Task: estimate the r2SCAN shifted to the HSE06 gap result for Cu5O2(PO4)2 (P-1).
Answer: n(0) 1.93, optical permittivity ε$_{opt}$ 3.74, index of refraction n for 589 nm light 2.01, long-wavelength refractive-index anisotropy 0.199, Δn at 589 nm 0.232 and Abbe value 15